Computed values

When Sr$_2$In$_2$Se$_5$ (Ima2, #46) is calculated with AM05 (remark: doubtful: it includes the strain energy of another functional's geometry), the E$_{form}$ is -1.22 eV atom⁻¹.

When Zr$_5$Si$_2$C$_3$ (R$\bar{3}$m, #166) is calculated with r²SCAN, the electronic DOS in a window of about ±0.2 eV centered on the Fermi energy is 0.312 states/eV per atom, the VRH shear modulus G is 111.9 GPa, the E$_{Hill}$ is 274.6 GPa, the elastic tensor component C$_{11}$ is 303.1 GPa, the elastic tensor component C$_{12}$ is 88.23 GPa and the elastic tensor component C$_{13}$ is 107.4 GPa.

We ran GGA-PBEsol on SrAg$_3$ (Pmmn, #59) (remark: without LO-TO splitting) and found that its highest phonon wavenumber at q = 0 (without LO–TO splitting) is 171 cm⁻¹.

When CsBaHgBi (F$\bar{4}$3m, #216) is calculated with TM, the reciprocal of the direction-averaged inverse hole effective mass is 0.330 mₑ.

We ran PET-OMAD-S+D3(BJ) (machine-learned potential) on Ga$_5$P$_2$AsSb$_2$ (I$\bar{4}$m2, #119) and found that its elastic tensor component C$_{44}$ is 44.09 GPa, its ν (Hill average) is 0.288, its Vickers hardness (empirical model) is 5.025 GPa, its longitudinal wave speed c$_L$ in a polycrystal is 4.610 km/s, its isotropic aggregate V$_S$ is 2.514 km/s and its elastic-constant Debye temperature T$_D$ is 293.6 K.

When HBr$_3$ (P2$_1$/m, #11) is calculated with DFT-LDA, the theoretical E$_g$ (direct) is 0.273 eV.

When LiLu$_2$FeO$_6$ (R$\bar{3}$, #148) (spins parallel) is calculated with PBEsol+U, the net magnetization is 0.30 Bohr magnetons per atom.

We ran r²SCAN on Li6PO5Cl (F-43m) and found that its median optical transition energy E$_{med}$ is 11.71 eV.

When MgLi$_2$SnS$_4$ (I$\bar{4}$2m, #121) is calculated with GGA-PBEsol, the electron band mass is 0.32 mₑ.

When As$_4$GeS$_8$ (F$\bar{4}$3m, #216) is calculated with rSCAN, the V/N is 22.7 Å^3/atom.

We ran MACE-MPA-0 (machine-learned potential) on Pd$_2$Cu$_3$Au$_3$ (P2/m, #10) and found that its E$_{form}$ is -0.04 eV atom⁻¹.

When portlandite CaH$_2$O$_2$ is calculated with HSE, the theoretical E$_g$ (direct) is 6.132 eV.